Simulation summary

crystal, case, theory, remark, reaction energy (each species adsorbed separately) [eV]
the reaction HCOOH* → COOH* + H* on Ru(10-15) precovered with 1.8 (Cp) per nm², 1.69 nm² cell, r2SCAN+rVV10//rev-vdW-DF2, not checked against measurements, -0.88